DFT results

A (0001)-oriented surface of FeCu2Al4 (R-3m) (film thickness 19.7 Å) was studied in DFT (r2SCAN) (remark: doubtful), where its work function equals 4.51 eV.